DFT results

formula  system  method  remark  infrared intensity (per cell, summed over both in-plane directions) [km/mol]
α-cristobalite SiO2(101) slab bearing 4.9 single silanols (≡Si-OH) per square nanometer of surface  band of the C-C stretch of CH2 bonded to two C (mixed with the rock of CH2 bonded to two C; the 2nd highest in wavenumber of 4 such; one mode per cell) at the reacting site after the step O-H* + Ir(EtCp)(cod) → O-Ir(cod)* + EtCpH (cod = 1,5-cyclooctadiene), supercell cross-section 1.6 nm²  DFT (PBEsol)  not checked against measurements; another conformer than in r2SCAN+rVV10; the product may have lower forms; rough, from few k-points  7.0